Calculated properties

r²SCAN gives NbMn6Ge6 [P6/mmm, No. 191] a logarithmic volume derivative of the magnetic moment of 0.95 and a bulk modulus of 149 GPa. r²SCAN gives MnPt3Zn2 [P4/mmm, No. 123] a logarithmic volume derivative of the magnetic moment of 0.41 and a bulk modulus of 189 GPa. r²SCAN gives ZrNb3Fe8 [R3m, No. 160] a logarithmic volume derivative of the magnetic moment of 1.20 and a bulk modulus of 165 GPa. r²SCAN predicts that V6MnFe5 [Immm, No. 71] has a logarithmic volume derivative of the magnetic moment of 1.97 and a bulk modulus of 112 GPa. r²SCAN predicts that Co5Ir2 [C2/m] has a logarithmic volume derivative of the magnetic moment of 0.48 and a bulk modulus of 224 GPa. r²SCAN predicts that Ni2Pt9Au [P4/mmm] has a logarithmic volume derivative of the magnetic moment of 0.94 and a bulk modulus of 245 GPa. r²SCAN predicts that CaScMg6 [P4/mmm, No. 123] has a logarithmic volume derivative of the magnetic moment of 0.86 and a bulk modulus of 37.1 GPa. r²SCAN gives Zr4CoNi3 [Pmm2, No. 25] a logarithmic volume derivative of the magnetic moment of 4.05 and a bulk modulus of 142 GPa.